formula; symmetry; case; functional; calculated band gap [eV]
ScTaP2; R-3m, #166; cell parameters taken from ScZrP2; TM; 0.00
CaO2; Cmcm, #63; -; HSEsol; 4.37